DFT results

DFT-LDA predicts that Ge1 S1 Se1 (P3m1, #156) has a lowest q = 0 optical phonon frequency ν<sub>opt</sub> (minus sign if imaginary) of 130.7 1/cm.

DFT (PBEsol) gives Fe3 Ga2 Mn3 (Amm2, #38) ((010) plane strained biaxially by -1.5%) a distance from Mn to its farthest first-shell neighbor of 2.691 Å and a strain perpendicular to the (010) plane of 4.381 %.

DFT-LDA gives a freestanding sheet of B1 P1 an E<sub>vac</sub> − E<sub>CBM</sub> of 4.58 eV.

DFT (PBEsol) predicts that Cr1 Cu1 O4 Sr2 (P4/mmm, #123) (remark: not the ground state) has a V/N of 13.2 Å^3/atom.